1. interstitial O near the interface of amorphous ZrO2 on amorphous Al2O3, 3.2 Å into the amorphous ZrO2 from interface 2, bonded to 2 O at charge +2, bonded to 3 Zr at charge -2: TASK (remark: one site in one model; the same calculation in HSE06 missed its lab check) (0/-2) charge transition level above the a-ZrO₂ VBM 1.10 eV
2. O vacancy near the amorphous ZrO₂/amorphous SiO₂ interface, 5.6 Å into the amorphous SiO2 from interface 2, at a site bonded to 2 Si: HISS (remark: one site in one model; a metastable level in HSE06; includes a wider rearrangement of the stack; not converged with the cell's size; the same calculation in HSE06 missed its lab check) (+2/+1) charge transition level above the a-ZrO₂ VBM 3.60 eV